DFT (r2SCAN) gives CuPZr$_4$ [P4/mcc] a mass per unit volume of 6.75 g/cm^3, an energy relative to the most stable decomposition products of 65 meV atom⁻¹, an E$_{coh}$ per atom of 5.63 eV/atom and a Fermi-level density of states of 0.81 per eV per atom.
DFT (r2SCAN) predicts that SrAuO2 [C2/m] has a mass per unit volume of 8.31 g/cm^3, an energy relative to the most stable decomposition products of 47 meV atom⁻¹ and an E$_{coh}$ per atom of 4.39 eV/atom.
DFT (r2SCAN) gives Cu4MnTe4 [P-3m1] (remark: the magnetic order is undecided) a magnetic moment of 0.00 Bohr magnetons per atom.
DFT (r2SCAN) predicts that a (210)-oriented surface of CoNiSi [Pnma] has a r2SCAN-calculated fluorine adsorption energy ΔE_F of -1.059 eV.
DFT (r2SCAN) predicts that a (11$\bar{2}$0)-oriented surface of O$_6$Sr$_3$W [R$\bar{3}$] (remark: may be polar) has an E$_{surf}$ of 1.49 J m-2.
DFT (r2SCAN) gives a (100)-oriented surface of Ca$_7$KO$_{16}$ [P1] an E$_{surf}$ of 0.44 J m-2.
DFT (r2SCAN) predicts that K$_2$MgS$_2$ [Ibam] has a cell volume per atom of 27.6 A^3/atom.
DFT (r2SCAN) gives CdNZr$_2$ [P6$_3$/mmc] (non-spin-polarized) an enthalpy of formation of -1.07 eV/atom.
DFT (r2SCAN) predicts that Ge$_2$Pd$_8$Sb [C2/m] has a cell volume per atom of 15.7 A^3/atom.
DFT (r2SCAN) gives B$_3$Os$_7$ [P6$_3$mc] a magnetic moment of 0.00 Bohr magnetons per atom.
DFT (r2SCAN) gives BaTi2O5 [C2] a donor level depth E$_C$ − E$_D$ (hydrogenic model) of 28.4 meV, a donor Bohr radius of 7.5 Å and a static dielectric constant for point-charge screening of 32.3.
r2SCAN+U predicts that a (010)-oriented surface of La$_2$Mo$_2$O$_7$ [Pnnm] has an E$_{ads}$(H) on an anion of -0.47 eV.